DFT results

compound & system & functional & result \\
\hline
fourth transition state in the aqueous cleavage of the B-N bond of B(NH2)2-NHB(NH2)2 (a cluster model of boron nitride) by HF & 3 further explicit waters, etchant at 1 mol/L, associative path; at this point: B-N breaks & B3LYP-D4/C-PCM & B–N distance to the leaving group 2.179 angstrom; imaginary frequency magnitude 240 cm⁻¹ \\
third intermediate in the aqueous cleavage of the B-N bond of B(NH2)(OH)-NHB(NH2)2 (a cluster model of boron nitride) by water & 3 further explicit waters, in pure water, associative path; at this point: adduct & B3LYP-D4/C-PCM & B–N distance to the leaving group 1.620 angstrom \\